DFT results

r2SCAN gives F on the O site (F_{O}) in cubic Ga1 O1 Sc3 (Pm-3m, cubic) (1 in 7) a density of states within about 0.4 eV of the Fermi level of 0.697 states/eV per atom.